| formula | case | functional | remark | d(Zr-O) of the new bond, product [Å] |
|---|---|---|---|---|
| hydroxylated α-cristobalite SiO2(101) with 4.9 single silanols per nm² | reaction O-Zr(C5H5)(NMe2)2* + H2O + H2O → O-Zr(C5H5)(NMe2)(OH)* + HNMe2 + H2O (co-reactant's ligand exchange; following O-H* + ZrCp(NMe2)3 → O-Zr(C5H5)(NMe2)2* + HNMe2; the grafted Zr is bonded to one O of the surface), 1.63 nm² slab cell | r²SCAN+rVV10 | - | 1.93 |
| hydroxylated monoclinic ZrO2(-111), with 4.5 bridging OH per nm² | reaction OH* + CF3COOH → O2CCF3* + H2O (surface group's replacement), 1.33 nm² cell | r²SCAN+rVV10 | the product isn't quite the equation's | 2.28 |